Simulation summary

DFT-r2SCAN run on amorphous InGaZnO4 (cooled at 3 K/ps), O atom (bonded to 1 In and 2 Zn; 3.37 Å from the defect) at interstitial H (charge -1; as a hydroxyl; nearest metals Ga at 2.4 Å, Zn at 2.5 Å, Zn at 2.9 Å, Zn at 2.9 Å and Ga at 3.1 Å) (remark: such values missed their lab check; a learned potential made the glass; metals trap two of the electrons, and in HSE06 such forms are almost never as stable as charge +1; the sign means little, as η is near 1) finished: oxygen-17 quadrupolar coupling C_Q = 3.96 MHz, EFG asymmetry parameter η = 0.93